Calculated properties

At the DFT (r2SCAN) level, Si2CGe [P3m1] shows a density of states N(E) averaged over approximately EF ± 0.2 eV of 0.222 states/eV per atom and a ⟨vF⟩ of 5.474 10⁵ m/s.
At the PBE+D3(BJ) level, a 2D sheet of MnFeSeTe [Pmm2] (3-layer slab) shows a density of states N(E) averaged over approximately EF ± 0.2 eV of 0.526 states/eV per atom, a spin polarization around the Fermi energy of 31.98 % and a maximum local spin moment of 2.178 μB.